* wet HF etch of the Si-O bond in Si(CH₂CH₂CF₃)(CH₃)₂-OSiH₃, a cluster representing a silylated oxide or low-k film, extra explicit waters: 3, etchant: 1 M, mechanism: associative: PBE0-D3(BJ)/SMD//B3LYP-D4 (remark: this method missed its lab check) free energy of activation ΔG_act (25 °C, max. rise from reactants or any prior minimum) 112.9 kJ/mol, log10 of the pseudo-first-order Eyring rate constant per bond in s⁻¹ at 25 °C and 1 mol/L etchant -7.0
* cleavage of the Sn–O bond by H₂O₂ (O–O bond retained) in water for the Sn(OH)-OSnOH cluster model of SnO, 3 additional explicit waters, etchant concentration 1 mol/L, via initial coordination of the entering group to the metal: r2SCAN-D4/SMD//B3LYP-D4 (remark: this method missed its lab check; the metal has fewer neighbors than in many solids, so may react far more easily than its film; the metal may hold too few waters; ωB97M-V's barriers on metals are below measured ones; forms with a further bridge, which can be much lower, were left out) free energy of activation ΔG_act (25 °C, max. rise from reactants or any prior minimum) 32.1 kJ/mol, log10 of the pseudo-first-order Eyring rate constant per bond in s⁻¹ at 25 °C and 1 mol/L etchant 7.2
* aqueous oxidation of the Ge-H bond of GeH2(GeH3)-H (a cluster model of germanium) by H2O2 with F⁻, one-step oxidation mechanism, with 3 additional explicit waters, etchant as a preformed complex at 1 M: ωB97M-V/SMD//B3LYP-D4 (remark: this method missed its lab check; B3LYP-D4 and ωB97M-V disagree, so the saddle may be misplaced; probably too high, as this functional overestimates saddles with a long O-O bond; ωB97M-V's barriers for Ge and SiGe are far above those from measured etch rates) free energy of activation ΔG_act (25 °C, max. rise from reactants or any prior minimum) 167.6 kJ/mol, log₁₀(k_TST/s⁻¹) per bond (25 °C, [preassociated etchant] = 1 M) -16.6
* the aqueous cleavage of the Si-N bond of Si(NH2)3-NH2 (a cluster model of silicon nitride) by HF with H3PO4, 3 further explicit waters, etchant at 1 mol/L, its parts already together, an alternative to the lowest path found, associative path: ωB97M-V/SMD//B3LYP-D4 (remark: this method missed its lab check; rough, as a constrained structure stands in for a saddle; ωB97M-V's Si-N barriers are far below those from measured etch rates) free energy of activation ΔG_act (25 °C, max. rise from reactants or any prior minimum) 40.2 kJ/mol
* aqueous cleavage of the Si-N bond of Si(SiH3)3-NHSiH3 (a cluster model of silicon-rich nitride) by acid hydrolysis with H3O⁺, extra explicit waters: 3, etchant: 1 M, mechanism: associative: ωB97M-V/SMD//B3LYP-D4 (remark: this method missed its lab check; rough, as its top isn't a saddle; ωB97M-V's Si-N barriers are far below those from measured etch rates) free energy of activation ΔG_act (25 °C, max. rise from reactants or any prior minimum) 39.7 kJ/mol, log10 of the pseudo-first-order Eyring rate constant per bond in s⁻¹ at 25 °C and 1 mol/L etchant 5.8, per-bond log_10(k_TST/L mol⁻¹ s⁻¹) at 25 °C in the dilute limit 5.8
* aqueous H₂O₂–HF oxidation of the Ge–H bond of GeH(SiH₃)₂–H as a molecular model of SiGe, one-step oxidation mechanism, with 3 additional explicit waters, etchant as a preformed complex at 1 M: ωB97M-V/SMD//B3LYP-D4 (remark: this method missed its lab check; B3LYP-D4 and ωB97M-V disagree, so the saddle may be misplaced; probably too high, as this functional overestimates saddles with a long O-O bond; ωB97M-V's barriers for Ge and SiGe are far above those from measured etch rates) free energy of activation ΔG_act (25 °C, max. rise from reactants or any prior minimum) 148.4 kJ/mol, log₁₀(k_TST/s⁻¹) per bond (25 °C, [preassociated etchant] = 1 M) -13.2
* Ge–Si oxidation by ClO⁻(aq) in SiGe modeled as the GeH₃-SiH₃ cluster, oxidation in a single elementary step, 1 molar etchant, 3 more waters included explicitly: ωB97M-V/C-PCM//B3LYP-D4 (remark: this method missed its lab check; only the oxidant's O transfer was searched, and its Cl transfer may be much faster; ωB97M-V's barriers for Ge and SiGe are far above those from measured etch rates) free energy of activation ΔG_act (25 °C, max. rise from reactants or any prior minimum) 58.8 kJ/mol, log10 of the pseudo-first-order Eyring rate constant per bond in s⁻¹ at 25 °C and 1 mol/L etchant 2.5
* reaction in water of the HF₂⁻ anion with the silicon nitride model compound Si(OH)₃-NHSi(NH₂)₃ to break the Si–N bond, extra explicit waters: 3, etchant: 1 M, mechanism: associative: LC-ωPBE-D3(BJ)/SMD//B3LYP-D4 (remark: this method missed its lab check; ωB97M-V's Si-N barriers are far below those from measured etch rates) free energy of activation ΔG_act (25 °C, max. rise from reactants or any prior minimum) 62.0 kJ/mol, log10 of the pseudo-first-order Eyring rate constant per bond in s⁻¹ at 25 °C and 1 mol/L etchant 1.9
* HF-mediated Si–N bond cleavage in the Si(OH)₃-NHSiH₃ cluster model of SiN_x in water, extra explicit waters: 4, etchant: 1 M, mechanism: associative: LC-ωPBE-D3(BJ)/SMD//B3LYP-D4 (remark: this method missed its lab check; ωB97M-V's Si-N barriers are far below those from measured etch rates) free energy of activation ΔG_act (25 °C, max. rise from reactants or any prior minimum) 56.1 kJ/mol, log10 of the pseudo-first-order Eyring rate constant per bond in s⁻¹ at 25 °C and 1 mol/L etchant 3.0
* aqueous cleavage of the Si-Sb bond of SiF3-SbH2 (a cluster model of antimony-doped silicon) by F⁻, extra explicit waters: 3, etchant: 1 M, mechanism: associative: PBE0-D3(BJ)/SMD//B3LYP-D4 (remark: this method missed its lab check; rough, as its top isn't a saddle) free energy of activation ΔG_act (25 °C, max. rise from reactants or any prior minimum) 36.3 kJ/mol, log10 of the pseudo-first-order Eyring rate constant per bond in s⁻¹ at 25 °C and 1 mol/L etchant 6.4
* the aqueous cleavage of the B-O bond of B(OH)2-OSi(OH)3 (a cluster model of borosilicate glass) by H3PO4, no further explicit waters, etchant at 1 mol/L, an alternative to the lowest path found, associative path: r2SCAN-D4/SMD//B3LYP-D4 (remark: this method missed its lab check) free energy of activation ΔG_act (25 °C, max. rise from reactants or any prior minimum) 50.0 kJ/mol
* breaking of the Al-O bond in a cluster model of Al₂O₃, AlF₂(H₂O)-OAl(OH)₂(H₂O), on reaction with OH⁻ in the aqueous phase, hydrolytic pathway, 1 M etchant, 3 added explicit waters: r2SCAN-D4/SMD//B3LYP-D4 (remark: this method missed its lab check; the metal has fewer neighbors than in many solids, so may react far more easily than its film; the metal may hold too few waters; ωB97M-V's barriers on metals are below measured ones; forms with a further bridge, which can be much lower, were left out) free energy of activation ΔG_act (25 °C, max. rise from reactants or any prior minimum) 21.1 kJ/mol, log10 of the pseudo-first-order Eyring rate constant per bond in s⁻¹ at 25 °C and 1 mol/L etchant 9.1
* breaking of the Al-O bond in a cluster model of Al₂O₃, Al(OH)₂(H₂O)-OAl(OH)₂(H₂O), on reaction with H₂PO₄⁻ in the aqueous phase, 3 additional explicit waters, etchant concentration 1 mol/L, via initial coordination of the entering group to the metal: ωB97M-V/SMD//B3LYP-D4 (remark: this method missed its lab check; the metal has fewer neighbors than in many solids, so may react far more easily than its film; the metal may hold too few waters; ωB97M-V's barriers on metals are below measured ones; forms with a further bridge, which can be much lower, were left out) free energy of activation ΔG_act (25 °C, max. rise from reactants or any prior minimum) 33.6 kJ/mol, log10 of the pseudo-first-order Eyring rate constant per bond in s⁻¹ at 25 °C and 1 mol/L etchant 6.9
* Si–Ge bond oxidation by aqueous H₂O₂/HF in the SiH(GeH₃)₂-GeH₃ cluster model of SiGe, 3 more H2O in the explicit shell, preassociated etchant at 1 mol/L, alternative to the lowest route, oxidation in one elementary step: LC-ωPBE-D3(BJ)/SMD//B3LYP-D4 (remark: this method missed its lab check; ωB97M-V's barriers for Ge and SiGe are far above those from measured etch rates) free energy of activation ΔG_act (25 °C, max. rise from reactants or any prior minimum) 160.4 kJ/mol
* the aqueous cleavage of the Si-Ge bond of Si(GeH3)3-GeH3 (a cluster model of SiGe) by acid hydrolysis with H3O⁺, 3 further explicit waters, etchant at 1 mol/L, direct path with no adduct: ωB97M-V/SMD//B3LYP-D4 (remark: this method missed its lab check; probably too high, as the hydronium must stay beside the bond; ωB97M-V's barriers for Ge and SiGe are far above those from measured etch rates) free energy of activation ΔG_act (25 °C, max. rise from reactants or any prior minimum) 189.0 kJ/mol, log10 of the pseudo-first-order Eyring rate constant per bond in s⁻¹ at 25 °C and 1 mol/L etchant -20.3, per-bond log_10(k_TST/L mol⁻¹ s⁻¹) at 25 °C in the dilute limit -20.3
* oxidation of the Si–Si bond in the silicon cluster model SiH(SiH₃)₂-SiH₃ by HO₂⁻ in aqueous solution, 1 M etchant, +2 explicit H2O, multi-step oxidation: LC-ωPBE-D3(BJ)/SMD//B3LYP-D4 (remark: this method missed its lab check) free energy of activation ΔG_act (25 °C, max. rise from reactants or any prior minimum) 85.0 kJ/mol, log10 of the pseudo-first-order Eyring rate constant per bond in s⁻¹ at 25 °C and 1 mol/L etchant -2.1
* the aqueous cleavage of the Si-O bond of Si(OH)2-O in the ring Si(OH)2O(SiH2O) (a cluster model of strained SiO2) by OH⁻ with N(CH3)4⁺, 3 further explicit waters, etchant at 1 mol/L, its parts already together, associative path: LC-ωPBE-D3(BJ)/SMD//B3LYP-D4 (remark: this method missed its lab check) free energy of activation ΔG_act (25 °C, max. rise from reactants or any prior minimum) 31.9 kJ/mol, log₁₀(k_TST/s⁻¹) per bond (25 °C, [preassociated etchant] = 1 M) 7.2
* the aqueous cleavage of the In-N bond of In(OH)2(H2O)-NH2 (a cluster model of InN) by H3PO4, 3 further explicit waters, etchant at 1 mol/L, an alternative to the lowest path found, a path on which the metal first binds the new group: ωB97M-V/C-PCM//B3LYP-D4 (remark: this method missed its lab check; the metal has fewer neighbors than in many solids, so may react far more easily than its film; the metal may hold too few waters; ωB97M-V's barriers on metals are below measured ones) free energy of activation ΔG_act (25 °C, max. rise from reactants or any prior minimum) 63.4 kJ/mol
* the aqueous cleavage of the Si-N bond of Si(NH2)F2-N(SiH3)2 (a cluster model of silicon nitride) by HF with H3PO4, 3 further explicit waters, etchant at 1 mol/L, its parts already together, associative path: ωB97M-V/C-PCM//B3LYP-D4 (remark: this method missed its lab check; another of the molecules may react from a side branch more easily; rough, as its top isn't a saddle; ωB97M-V's Si-N barriers are far below those from measured etch rates) free energy of activation ΔG_act (25 °C, max. rise from reactants or any prior minimum) 34.6 kJ/mol, log₁₀(k_TST/s⁻¹) per bond (25 °C, [preassociated etchant] = 1 M) 6.7
* breaking of the Si-O bond in a cluster model of SiO₂, Si(OSiH₃)(OH)₂-OSiH₃, on reaction with OH⁻ in the aqueous phase, without additional explicit water molecules, etchant 1 mol L⁻¹, associative route: PBE0-D3(BJ)/SMD//B3LYP-D4 (remark: this method missed its lab check; with so few waters the barrier may be far off) free energy of activation ΔG_act (25 °C, max. rise from reactants or any prior minimum) 62.7 kJ/mol, log10 of the pseudo-first-order Eyring rate constant per bond in s⁻¹ at 25 °C and 1 mol/L etchant 1.8
* breaking of the Ge-O bond in a cluster model of GeO₂, Ge(OH)₃-OGe(OH)₃, on reaction with H₃PO₄ in the aqueous phase, extra explicit waters: 4, etchant: 1 M, mechanism: associative: ωB97M-V/C-PCM//B3LYP-D4 (remark: this method missed its lab check) free energy of activation ΔG_act (25 °C, max. rise from reactants or any prior minimum) 42.0 kJ/mol, log10 of the pseudo-first-order Eyring rate constant per bond in s⁻¹ at 25 °C and 1 mol/L etchant 5.4
* wet-etch step in which HF, with H₃O⁺ present, breaks the Si-Si bond of SiHF-Si on an edge of a ten-atom silicon cluster terminated by H (cluster model of the (100) Si face), in aqueous solution, associative alternative to the most favorable pathway found, 1 M etchant as a preformed complex, 3 added explicit waters: ωB97M-V/SMD//B3LYP-D4 (remark: this method missed its lab check; the vibrations don't confirm a saddle) free energy of activation ΔG_act (25 °C, max. rise from reactants or any prior minimum) 107.9 kJ/mol
* solution-phase oxidation of the Ge-Ge linkage of GeH₂(OH)-GeH₃ (a molecular cluster representing germanium) by H₂O₂ together with NH₃ in water, one-step oxidation mechanism, with 3 additional explicit waters, etchant as a preformed complex at 1 M: PBE0-D3(BJ)/SMD//B3LYP-D4 (remark: this method missed its lab check; ωB97M-V's barriers for Ge and SiGe are far above those from measured etch rates) free energy of activation ΔG_act (25 °C, max. rise from reactants or any prior minimum) 99.5 kJ/mol, log₁₀(k_TST/s⁻¹) per bond (25 °C, [preassociated etchant] = 1 M) -4.6
* the aqueous cleavage of the Si-C bond of SiF3-CH2Cl (a cluster model of a low-k film, as made or after a plasma) by F⁻, 3 further explicit waters, etchant at 1 mol/L, associative path: r2SCAN-D4/SMD//B3LYP-D4 (remark: this method missed its lab check) free energy of activation ΔG_act (25 °C, max. rise from reactants or any prior minimum) 99.8 kJ/mol, log10 of the pseudo-first-order Eyring rate constant per bond in s⁻¹ at 25 °C and 1 mol/L etchant -4.7
* Si–O scission in SiO₂ by F⁻(aq) with NH₄⁺(aq) (cluster model: Si(OSiH₃)₂(OH)-OH), associative alternative to the most favorable pathway found, 1 M etchant as a preformed complex, 3 added explicit waters: ωB97M-V/C-PCM//B3LYP-D4 (remark: this method missed its lab check) free energy of activation ΔG_act (25 °C, max. rise from reactants or any prior minimum) 61.7 kJ/mol
* the aqueous cleavage of the Si-O bond of Si(CH3)(OH)2-OSiH3 (a cluster model of a low-k organosilicate) by F⁻, 2 further explicit waters, etchant at 1 mol/L, associative path: LC-ωPBE-D3(BJ)/SMD//B3LYP-D4 (remark: this method missed its lab check) free energy of activation ΔG_act (25 °C, max. rise from reactants or any prior minimum) 57.7 kJ/mol, log10 of the pseudo-first-order Eyring rate constant per bond in s⁻¹ at 25 °C and 1 mol/L etchant 2.7
* scission of the hafnium–oxygen bond of Hf(OH)₃-OZr(OH)₃, a cluster model of doped or mixed HfO₂, by HF in water, +3 explicit H₂O, c(etchant) = 1 mol/L, metal first coordinates the entering group, alternative to the most favorable path found: ωB97M-V/C-PCM//B3LYP-D4 (remark: this method missed its lab check; the metal has fewer neighbors than in many solids, so may react far more easily than its film; the metal may hold too few waters; ωB97M-V's barriers on metals are below measured ones; forms with a further bridge, which can be much lower, were left out) free energy of activation ΔG_act (25 °C, max. rise from reactants or any prior minimum) 61.3 kJ/mol
* rupture of the Si-O bond in the BSG cluster model Si(OH)₃-OB(OH)₂ by 2HF (aq), reactants plus 3 explicit H2O, preformed etchant complex conc. 1 M, associative mechanism: PBE0-D3(BJ)/SMD//B3LYP-D4 (remark: this method missed its lab check) free energy of activation ΔG_act (25 °C, max. rise from reactants or any prior minimum) 55.8 kJ/mol, log₁₀(k_TST/s⁻¹) per bond (25 °C, [preassociated etchant] = 1 M) 3.0
* the aqueous cleavage of the Si-Si bond of SiF3-SiH2BH3⁻ (a cluster model of boron-doped silicon) by F⁻, 3 further explicit waters, etchant at 1 mol/L, associative path: LC-ωPBE-D3(BJ)/SMD//B3LYP-D4 (remark: this method missed its lab check; continuum solvation is poor at so high a charge; a lower path may exist) free energy of activation ΔG_act (25 °C, max. rise from reactants or any prior minimum) 139.1 kJ/mol, log10 of the pseudo-first-order Eyring rate constant per bond in s⁻¹ at 25 °C and 1 mol/L etchant -11.6
* aqueous hydrolytic cleavage of the Si–Si bond of SiH₃–SiH₃ by water, a molecular cluster model of silicon, +4 explicit H2O, pure H2O, associative: DLPNO-CCSD(T)/CBS//B3LYP-D4 plus ωB97M-V/SMD solvation (remark: this method missed its lab check) free energy of activation ΔG_act (25 °C, max. rise from reactants or any prior minimum) 143.1 kJ/mol, log10(k_Eyring/s⁻¹) per bond at 25 °C in pure water -12.3
* the aqueous cleavage of the Si-O bond of Si(OH)3-OSi(OH)2F (a cluster model of SiO2) by HF2⁻, 3 further explicit waters, etchant at 1 mol/L, associative path: ωB97M-V/C-PCM//B3LYP-D4 (remark: this method missed its lab check) free energy of activation ΔG_act (25 °C, max. rise from reactants or any prior minimum) 40.9 kJ/mol, log10 of the pseudo-first-order Eyring rate constant per bond in s⁻¹ at 25 °C and 1 mol/L etchant 5.6
* HF-induced cleavage of the Sn-O bond in the Sn(OH)₃-OZn(OH)(H₂O)₂ cluster model of an In, Ga, Zn or Sn oxide (e.g. IGZO or ITO), in aqueous solution, +3 explicit H₂O, c(etchant) = 1 mol/L, metal first coordinates the entering group, alternative to the most favorable path found: ωB97M-V/C-PCM//B3LYP-D4 (remark: this method missed its lab check; the metal has fewer neighbors than in many solids, so may react far more easily than its film; the metal may hold too few waters; ωB97M-V's barriers on metals are below measured ones; forms with a further bridge, which can be much lower, were left out) free energy of activation ΔG_act (25 °C, max. rise from reactants or any prior minimum) 65.2 kJ/mol